Calculated properties

1. pristine Mo(110) after an uptake of 1.2 H atoms nm⁻², recoil ejection of MoH from the surface, kick along the outward normal to the group MoH as a whole with ligands that it shared with its neighbours, which has 10 Mo-Mo and 2 H-Mo bonds to the surface and whose Mo lies 1.11 Å below the highest atom, 0.84 nm² cell at 0 K: r2SCAN mean Mo-Mo anchoring bond length, pre-kick 2.87 Å, mean hydrogen-molybdenum bond length to the surface before the kick 1.99 Å, Mo-H bond length within the group before the kick 2.04 Å, total Bader charge of the group before recoil -0.37 e, q(Mo) of the kicked atom (Bader partitioning, before recoil) 0.07 e, pre-recoil average Bader net charge of the molybdenum atoms bonded to it 0.02 e